Calculated properties

| Compound | Symmetry | Theory | Cell volume per atom [Å³ per atom] |
|---|---|---|---|
| LaLiSTe | No. 166 | DFT-PBEsol | 27 |
| VFe2ScN | P4/mmm | DFT-PBEsol | 11 |